Calculated properties

As₂Cr (C2/m) (uniaxial strain ∥ [001]: +3%) was studied in HSEsol, where its calculated E_gap equals 0.00 eV.
Bi₂SnTe₄ (R-3m) was studied in HSE06, where its calculated E_gap equals 0.85 eV.
AsCu₂LiS₄ (I-42m) was studied in HSE06, where its calculated E_gap equals 1.95 eV.
In the lab, Al3Ta (I4/mmm) shows a band gap of 0 eV (metallic, no gap). Within HSE12, L12 Al₃Ta is found to have a calculated E_gap of 0.00 eV.
As₄CdGe₂Mg (I-4) (P = 1 GPa) was studied in LDA, where its calculated E_gap equals 0.19 eV.
Within PBEsol+DMFT, CoTa (Cmcm) is found to have a calculated E_gap of 0.00 eV.
Experimentally, unstrained CrB2 (P6/mmm) has a band gap of 0 eV (a metal, no gap). AlB2-type CrB2 (P6/mmm) (+2.25% biaxial strain in the (11-20) plane) was studied in HSE06, where its calculated E_gap equals 0.00 eV.
Within PBE0-1/3, K2AuCuTe2 (P-6m2) is found to have a calculated E_gap of 1.57 eV.
Within Hartree-Fock+SOC, Cl₂Cs₂F₄S (I4/m) is found to have a calculated E_gap of 8.86 eV.
InGaAlBN4 (I-4) was studied in optB88-vdW, where its calculated E_gap equals 2.13 eV.
AgGa₂SbTe₂ (I-4m2) (keeping the AgGa₂AsTe₂ lattice) was studied in r²SCAN, where its calculated E_gap equals 0.28 eV.
ReNi2 (Cmcm) was studied in HISS, where its calculated E_gap equals 0.00 eV.